Simulation summary

- TiWAsP (Imm2): PBEsol computed energy gap 0.00 eV
- CoSBr (Pmmn), two-dimensional (2D) nanosheet, 2 ML: r2SCAN computed energy gap 0.16 eV